Simulation summary

| compound | space group | method | remark | E_f [eV/atom] |
|---|---|---|---|---|
| Sc₃CuAl₃Ge₂ | P-62m, no. 189 | PET-OMAD-S (machine-learned potential) | - | -0.69 |
| PbCd₄Se₅ | Imm2, no. 44 | GAM | - | -0.49 |
| BaPbF₆ | R-3, no. 148 | PBEsol | - | -2.71 |
| NaCuF2 | R-3m | HSE06 | - | -2.07 |
| NbV4W | F-43m | MACE-MPA-0 (machine-learned potential) | - | -0.07 |
| Na₂Al₂P₂S | C2/m, no. 12 | LAK | doubtful: it includes the strain energy of another functional's geometry | -0.91 |
| LaGdGa₂Al₆ | Amm2, no. 38 | r2SCAN | - | -0.42 |
| Sc₄TiO₈ | C2/m, no. 12 | r2SCAN | - | -3.65 |